Crystal & Case & Theory & Remark & Equilibrium defect charge state for EF at the monoclinic HfO2 VBM [e] & Defect charge state favoured when the Fermi level sits at the conduction-band minimum of m-HfO2 [e] \\
\hline
Hf on Si's site near the interface of monoclinic HfO2(001) on amorphous SiO2 & 4-coordinated site (all O) in amorphous SiO2, 0.9 Å away from interface 2 & HISS & one site in one model; shallow levels aren't counted & 0.00 & -1 \\